First-principles data

HSE06 on r²SCAN geometries gives an H atom (neighbours Zn at 1.69 Å (which has 4 O), Zn at 1.71 Å (3 O); nearest O at 2.67 and 2.69 Å) at an O vacancy holding two H (charge 0; as two H on metals; the missing O was bonded to 1 In and 3 Zn; nearest metals Zn at 1.8 Å, In at 2.1 Å, Zn at 2.1 Å, Zn at 2.6 Å and Zn at 3.5 Å) in amorphous phase of In-Ga-Zn-O with 1:1:2 cation stoichiometry (remark: such values missed their lab check, which had only other elements; a learned potential made the glass) a ²H C_Q of 0.073 MHz and an electric field gradient asymmetry parameter of 0.09.
rev-vdW-DF2//r²SCAN+rVV10 predicts that PCl3 adsorbed on the clean anatase TiO2(101) surface (coverage 0.86 per nm², reacted: split into PCl2 (on O and Ti) and Cl (on Ti), 1 P-Cl bond opened) (remark: not checked against measurements; other products may be lower) has an energy change on reactive adsorption of the gas-phase molecule (negative if exothermic) of -1.56 eV.
rev-vdW-DF2//r²SCAN+rVV10 gives the reaction O-AlMeCl* + H2O → O-AlCl(OH)* + CH4 (co-reactant's ligand exchange; following O-H* + AlMe2Cl → O-AlMeCl* + CH4; the grafted Al is bonded to one O and two OH of the surface) on hydroxylated α-Al2O3(0001), with 15.3 bridging OH per nm² (1.37 nm² cell) (remark: r2SCAN+rVV10 missed its lab check on barriers) an activation barrier from the adsorbed state of 0.68 eV, an ETS − E(separated reactants) of 0.05 eV and an Eb,rev referenced to the adsorbed products of 2.03 eV.
RPBE//r²SCAN+rVV10 gives the reaction HBr(g) → HBr(surface, split or whole) on initially pristine wurtzite ZnO(10-10) with HBr adsorbed at 0.7 nm⁻² (A = 1.34 nm² per surface cell) (remark: not checked against measurements) an avg. reaction energy, zero to current coverage of -1.82 eV.